Simulation summary

Silicon incorporated on the nitrogen sublattice (SiN) (next to 3 Al and 1 In) in InAlN2 (space group Cm, #8) ((10-10) biaxial strain ε∥ = +1% (ordered-cell indexing), 1 of 16 sublattice sites) was studied in r2SCAN, where its net spin moment of the cell equals 1 μB and its largest spin moment on one atom equals 0.180 μB.
A sheet of 3R-WS2 (space group R3m) (4 layers) was studied in PBEsol+D3(BJ)-ATM+SOC, where its cleavage energy equals 0.75 J/m2.
In2GaSb3 (space group P3m1) was studied in SevenNet-0 (machine-learned potential), where its lowest optical phonon at the zone centre (negative if imaginary) equals 33.35 cm⁻¹.
Within PBEsol+D3(BJ), the (0001) face of α-quartz SiO2 (space group P3_221, #154) (film thickness 7.4 Å) (remark: doubtful: it includes the strain energy of another functional's geometry) is found to have a surface energy of 2.41 J/m2. When SiO2 (quartz, P3121) is measured, the mean surface energy is 0.78 J/m² (powder).
Within r2SCAN+SOC, the (101) surface of Zr2Rh (space group I4/mcm) (6.3 Å film) is found to have a work function of 3.81 eV.
Copper incorporated on the nickel sublattice (CuNi) in NiMn (space group P4/mmm, #123) (site fraction 1/18) was studied in PBEsol, where its density of states within about 0.4 eV of the Fermi level equals 0.910 states/eV per atom, its net spin moment of the cell equals 0.000 μB and its largest spin moment on one atom equals 2.691 μB.
The (100) face of Mn2AlB2 MAB phase (film thickness 10.1 Å) was studied in PBE, where its surface energy equals 3.12 J/m2.
hexagonal ReB2 was studied in PBEsol, where its density of states within about 0.4 eV of the Fermi level equals 0.208 states/eV per atom.
Within r2SCAN, a neutral nitrogen vacancy defect (VN) (next to 3 Al and 1 Ga) in GaAl2N3 (space group P6_3mc, #186) (48-atom host supercell) is found to have a net spin moment of the cell of 1 μB and a largest spin moment on one atom of 0.097 μB.
The (110) face of tetragonal LaC2 (film thickness 11.2 Å) was studied in r2SCAN, where its work function equals 2.23 eV.
S substituting for Se (next to 3 Hf) in HfTaSe4 (space group P-3m1) (1 in 16) was studied in optB88-vdW, where its substitution energy equals -0.69 eV.
Within PBE, Al substituting for Fe in Fe (space group I4/mmm) (1 in 32) is found to have a lattice constant a of 2.425 Å, a lattice constant c of 3.695 Å, a mean distance from the doped site to its 12 nearest neighbours of 2.538 Å and a change in volume per atom of 1.039 %.
Within LDA, the (010) face of Pb3Cd2Se5 (space group C2/m, #12) (film thickness 9.0 Å) is found to have a calculated band gap of 0.89 eV.
Within r2SCANh, SnSi4C5 (space group R3m, #160) is found to have a calculated widest gap near the Fermi level of 1.904 eV and a calculated gap between filled and empty levels of 1.904 eV.
Within PBE, the (11-20) face of NbGaC2 (space group P-3m1, #164) (film thickness 8.8 Å) (remark: doubtful: it includes the strain energy of another functional's geometry) is found to have a surface energy of 1.72 J/m2.
Pb2CdSn3Te6 (space group P4/mmm) was studied in PBEsol, where its lattice constant a equals 4.463 Å and its lattice constant c equals 18.83 Å.
Within PBEsol, Ta2VB6 (space group R-3m, #166) is found to have a density of states within about 0.4 eV of the Fermi level of 0.396 states/eV per atom.
Within r2SCAN, B2 ScAl (space group Pm-3m, #221) is found to have a volume of 19.1 Å³/atom.
SnGeO4 (space group Pc, #7) was studied in MACE-MPA-0 (machine-learned potential), where its formation energy equals -1.65 eV/atom.
An ultrathin sheet of Ge2SeTe (space group Pmc2_1, #26) (2 ML) was studied in r2SCAN+rVV10 (remark: doubtful: the cells may differ in a second way, such as a distortion that only some of them made, so their differences needn't come from the stated change), where its ionization energy equals 4.27 eV.
Within PBEsol, the (101) face of BaCu2As2 (space group I4/mmm, #139) (film thickness 7.9 Å) is found to have a mean distance to the nearest neighbour of 2.543 Å, a distance between the film's outermost nuclei of 6.664 Å and a shortest distance between two atoms of 2.322 Å.
The (110) surface of NbP (space group I41md) (7.1 Å film) was studied in rev-vdW-DF2 (remark: doubtful: it includes the strain energy of another functional's geometry), where its surface energy equals 2.46 J/m2.
Within PET-MAD-S 1.6 (machine-learned potential), CsRbAgSbI6 (space group P4mm, #99) is found to have a highest zone-centre vibration of the computed cell of 135.6 cm⁻¹.
FeTi2S4 (space group C2/m, #12) was studied in PBEsol, where its density of states within about 0.2 eV of the Fermi level equals 0.550 states/eV per atom.